Q: What does DFT (PBEsol) give for an yttrium dopant on a uranium site (YU) in URu2Si2 [C2/m] (substitution level 1/6)?
A: The density of states within about 0.4 eV of the Fermi level is 1.098 states/eV per atom, the spin polarisation near the Fermi level is 9.60 %, the net spin moment of the cell is 1.788 μB and the largest spin moment on one atom is 1.647 μB.

Q: What does optB88-vdW give for H substituting for N (next to 2 W and 3 Zr) in ZrWN2 [P-6m2] (1 in 16) (remark: doubtful: it includes the strain energy of another functional's geometry)?
A: The substitution energy is 1.81 eV.

Task: estimate the hybrid DFT (HSE06) result for copper sesquioxide [Fdd2].
Answer: calculated smallest direct gap 1.677 eV

Q: What does HISS give for two-layer pseudowollastonite (monocalcium silicate) [C2/c]?
A: The calculated widest gap near the Fermi level is 7.512 eV and the calculated gap between filled and empty levels is 7.512 eV.

Q: What does BEEF-vdW give for a (10-10) film of RuZn2Si (about 10 Å thick (on the ordered crystal's own axes), with Fe for the outermost Ru)?
A: The density of states within about 0.2 eV of the Fermi level is 0.467 states/eV per atom, the spin polarisation near the Fermi level is -23.46 % and the largest spin moment on one atom is 1.669 μB.

Task: estimate the HISS result for a neutral sulfur-site vacancy (v(S)) (site 4 of 4) in WMo2VS8 [P-6m2] (36 atoms/cell).
Answer: net spin moment of the cell 1 μB and largest spin moment on one atom 0.277 μB

Q: What does rVV10 give for a 2D sheet of CBiO3 [R-3m] (2-layer-thick film)?
A: The ionization potential is 5.50 eV.

Q: What does vdW-DF2 give for the (0 0 1) facet of Nb4SbSe8 [F-43m] (thickness t = 5.3 Å) (remark: doubtful: it includes the strain energy of another functional's geometry)?
A: The surface energy is 0.25 J/m².